Computed values

MACE-MPA-0 (machine-learned potential) run on SnMg6O8 (Fm-3m) (remark: without LO-TO splitting) finished: highest Γ-point phonon frequency = 615 cm-1
rVV10 run on Hf2MnFeIr2Al2 (P-4m2) (remark: without LO-TO splitting) finished: highest Γ-point phonon frequency = 312 cm-1
PET-OMAD-S+D3(BJ) (machine-learned potential) run on Al5GaP4N2 (Cm) (remark: without LO-TO splitting) finished: highest Γ-point phonon frequency = 675 cm-1
PET-OMat-S (machine-learned potential) run on ZnPd5 (C2/m) (remark: without LO-TO splitting) finished: highest Γ-point phonon frequency = 212 cm-1
MACE-MPA-0 (machine-learned potential) run on Al4Cu2WNb (C2) (remark: without LO-TO splitting) finished: highest Γ-point phonon frequency = 383 cm-1
r2SCAN run on Mg6TiO8 (Fm-3m), +2% uniaxial strain along [001] (remark: without LO-TO splitting) finished: highest Γ-point phonon frequency = 668 cm-1
r2SCAN run on hexagonal La2O2S (P-3m1), (0001)-plane biaxial strain: +1.5% (remark: without LO-TO splitting) finished: highest Γ-point phonon frequency = 416 cm-1
r2SCAN run on AuEuTeF (P4/nmm) (remark: without LO-TO splitting) finished: highest Γ-point phonon frequency = 249 cm-1
PET-OMat-S (machine-learned potential) run on VCaNO2 (I4/mcm) (remark: without LO-TO splitting) finished: highest Γ-point phonon frequency = 834 cm-1
PET-MAD-S 1.6 (machine-learned potential) run on SnAgRhTi (F-43m) (remark: without LO-TO splitting) finished: highest Γ-point phonon frequency = 188 cm-1
PET-OMat-S (machine-learned potential) run on In6NSb5 (Pmmm) (remark: without LO-TO splitting) finished: highest Γ-point phonon frequency = 123 cm-1
PET-OMat-S (machine-learned potential) run on Ag5HfMg4 (P4/mmm) (remark: without LO-TO splitting) finished: highest Γ-point phonon frequency = 228 cm-1